Sc3SiC (Pm-3m), Pb on the Si site, on 1 of 8 sublattice sites
functional: r2SCAN
N(E) within ~0.4 eV of EF: 0.416 states/eV per atom

Cu2As2O7 (C2/c), Cl on the O site (site 1 of 4), on 1 of 28 sublattice sites
functional: PBEsol
remark: not the ground state; doubtful: the moment doesn't fit the electron count, so bands are partly filled on this k-mesh
N(E) within ~0.4 eV of EF: 0.201 states/eV per atom
spin polarization near the Fermi level: -28.85 %
total spin magnetic moment of the cell: 6.747 Bohr magnetons
highest spin moment of any atom: 0.570 Bohr magnetons

CuPt3Y2Ge4 (P-4m2), neutral Cu antisite on the Y site, calculated in a cell of 30 atoms
functional: r2SCAN+SOC
N(E) within ~0.4 eV of EF: 0.407 states/eV per atom

Bi3Se4 (R-3m), Sn substituting for Bi (site 2 of 2), 1 in 12
functional: LDA
N(E) within ~0.4 eV of EF: 0.318 states/eV per atom

cubic MoBaO3, Te on the Mo site, on 1 of 8 sublattice sites
functional: PBEsol
N(E) within ~0.4 eV of EF: 0.359 states/eV per atom

Al2WTa5C4 (P-3m1), neutral Ta vacancy (site 3 of 3), calculated in a cell of 48 atoms
functional: HSE06
N(E) within ~0.4 eV of EF: 0.301 states/eV per atom

BiTi7 (I4/mmm)
functional: r2SCAN+SOC
N(E) within ~0.4 eV of EF: 1.212 states/eV per atom

Nb2Pd9Bi (P4/mmm)
functional: PBEsol
N(E) within ~0.4 eV of EF: 0.731 states/eV per atom

Al5Cu5Co2 (P3m1), Pt on the Co site (next to 6 Al and 6 Co), 16.7% Pt doping
functional: PBEsol
N(E) within ~0.4 eV of EF: 0.509 states/eV per atom
spin polarization near the Fermi level: -22.72 %
total spin magnetic moment of the cell: 4.301 Bohr magnetons
highest spin moment of any atom: 0.986 Bohr magnetons

Sc4SeS3 (Cmmm), Br substituting for S (site 1 of 2), 1 in 12
functional: SOGGA
N(E) within ~0.4 eV of EF: 0.552 states/eV per atom

delta-Cr, Lu on a lattice site (14-fold site), 3.12% Lu doping
functional: r2SCAN
N(E) within ~0.4 eV of EF: 0.769 states/eV per atom

Ca2Cu4Ga3Si (P-4m2)
functional: PBEsol
N(E) within ~0.4 eV of EF: 0.404 states/eV per atom

Ni3VSe4 (P-43m), Ta on the vanadium site, on 1 of 4 sublattice sites
functional: r2SCAN+rVV10
N(E) within ~0.4 eV of EF: 0.838 states/eV per atom

Ba2CuZnO4 (P4/mmm), B substituting for Zn, 1 in 4
functional: r2SCAN
N(E) within ~0.4 eV of EF: 0.160 states/eV per atom

NiFeCaSi2 (I-4m2), neutral Si antisite on the Fe site, calculated in a cell of 45 atoms
functional: HSE06
N(E) within ~0.4 eV of EF: 0.310 states/eV per atom

β-AlNi
functional: PBEsol+SOC
N(E) within ~0.4 eV of EF: 0.445 states/eV per atom